Simulation summary

hybrid DFT (HSE06) gives a (001)-oriented orthorhombic Sc2InN surface (space group Cmcm) (6.7 Å slab) (remark: doubtful: it includes the strain energy of another functional's geometry) a surface energy of 1.04 J/m2.
r²SCAN+SOC gives the point defect Sn_{Ga} in tetragonal CaPtPdGa2 (space group I-4m2) (on 1 of 10 sublattice sites) a density of states within about 0.4 eV of the Fermi level of 0.455 states/eV per atom.
DFT (r2SCAN) gives the point defect V_{N}^{×} in cubic MoN (molybdenum mononitride) (space group Pm-3m) (24-atom supercell, Mo-rich conditions) a defect formation energy of 1.81 eV.
DFT-PBEsol gives rhombohedral Be3HgTe3S (space group R3m) (remark: doubtful) a static permittivity of 11.8.
DFT (r2SCAN) predicts that a (100)-oriented tetragonal LaRhSiN surface (space group P4/nmm) (5.9 Å slab) has a mean distance to the nearest neighbour of 2.054 Å, a distance between the film's outermost nuclei of 4.164 Å and a shortest distance between two atoms of 1.748 Å.
DFT (r2SCAN) gives S substituting for N in CaLa2SnN (space group P2/m) (1 in 6) (remark: doubtful) a substitution energy of -0.26 eV.
HLE17 predicts that rhombohedral SiP (silicon phosphide) (space group R3m) has a hole mass (harmonic mean over directions) of 0.544 m_e.
MACE-MPA-0 (machine-learned potential) gives Ti2Ta3NbMn6 (space group I4mm) a shear modulus (Hill average) of 96.68 GPa, a Young's modulus (Hill average) of 255.2 GPa, a highest zone-centre vibration of the computed cell of 285.6 cm⁻¹, an energy of mixing from TiNb2Mn3 and TiTa2Mn3 in the P4/mmm structure of -1.335 meV/atom, a Poisson's ratio (Hill average) of 0.320 and a longitudinal speed of sound in a polycrystal of 5.901 km/s.
PET-OMat-S (machine-learned potential) gives the point defect Mn_{Ir} (site 1 of 2) in tetragonal RuIr2Co (space group I-4m2) (on 1 of 16 sublattice sites) a substitution energy of -0.09 eV.
PBE0 predicts that Se substituting for S (site 2 of 3) in K3HWOS4 (space group Pmn21) (1 in 16) has a computed widest gap near the Fermi level of 4.053 eV and a computed gap between filled and empty levels of 4.053 eV.
PET-MAD-S 1.6 (machine-learned potential) predicts that trigonal MgZn2Se3 (space group P3m1) has a volume of 23.9 Å³/atom.
hybrid DFT (HSE06) gives a (010) film of BeZnSe2 (about 8 Å thick ({110} on the underlying cubic axes)) an electron affinity of 2.72 eV.
DFT-PBEsol gives the point defect Pd_{Mn} in orthorhombic MnAl6 (on 1 of 6 sublattice sites) a substitution energy of -0.47 eV.
AM05 predicts that the (100) surface of Tl5Br4I (space group C2/m) (6.8 Å film) has an electron affinity of 2.96 eV.
DFT (r2SCAN) predicts that trigonal BaCuO6I (space group P312) has a computed widest gap near the Fermi level of 1.093 eV and a computed gap between filled and empty levels of 1.093 eV.
DFT (r2SCAN) predicts that the point defect V_{Cu}^{×} (next to 7 Ag and 5 Cu) in orthorhombic Ag6Cu5Al (space group Amm2) (supercell size: 36 atoms) has a mean outward shift of the defect site's first shell of neighbours of -0.005 Å and a largest shift of a host atom of 0.085 Å.